Calculated properties

Sc3PdNi2 (P4/mmm), (110) surface, 4.5 Å film / r2SCAN+rVV10 / near-Fermi-level density of states (DOS, window half-width ≈ 0.2 eV) 0.744 states/eV per atom
ZnSr2GeN (P21/m) / optB88-vdW / near-Fermi-level density of states (DOS, window half-width ≈ 0.2 eV) 0.540 states/eV per atom
SnMg7(100) surface (I4/mmm), 6.7 Å film / HSE06 hybrid DFT / near-Fermi-level density of states (DOS, window half-width ≈ 0.2 eV) 0.416 states/eV per atom
TiVWMn (F-43m) / DFT (PBEsol) / near-Fermi-level density of states (DOS, window half-width ≈ 0.2 eV) 1.077 states/eV per atom / mean carrier speed at the Fermi energy 3.939 10⁵ m/s / VRH shear modulus G 73.28 GPa / VRH-averaged elastic modulus E 198.7 GPa / c11 371.4 GPa / c12 158.1 GPa
Au8Ag, (110) film, about 12 Å thick ({100} on the underlying cubic axes), with Pt for the outermost Au / DFT (PBEsol) / near-Fermi-level density of states (DOS, window half-width ≈ 0.2 eV) 0.839 states/eV per atom
C54 titanium disilicide (Fddd) / DFT-LDA / near-Fermi-level density of states (DOS, window half-width ≈ 0.2 eV) 0.375 states/eV per atom
Ti2STe3 (Pm), atomically thin sheet, 1 layer / HSE06+D3(BJ) / near-Fermi-level density of states (DOS, window half-width ≈ 0.2 eV) 0.230 states/eV per atom
Gd2Au2Sn (P4/mbm), (100) surface, 3.9 Å film / HSE03 (remark: doubtful) / near-Fermi-level density of states (DOS, window half-width ≈ 0.2 eV) 0.550 states/eV per atom
LaCaS2(110) surface (P4/mmm), 11.5 Å film / DFT (PBEsol) / near-Fermi-level density of states (DOS, window half-width ≈ 0.2 eV) 0.354 states/eV per atom
Pt8W(001) surface (I4/mmm), 3.9 Å film / optPBE-vdW / near-Fermi-level density of states (DOS, window half-width ≈ 0.2 eV) 0.905 states/eV per atom
Y2PtSi (Amm2), (010) surface, 5.9 Å film / TASK / near-Fermi-level density of states (DOS, window half-width ≈ 0.2 eV) 0.730 states/eV per atom
Al4MgSr(10-10) surface (P6/mmm), 4.0 Å film / optB88-vdW (remark: doubtful) / near-Fermi-level density of states (DOS, window half-width ≈ 0.2 eV) 0.471 states/eV per atom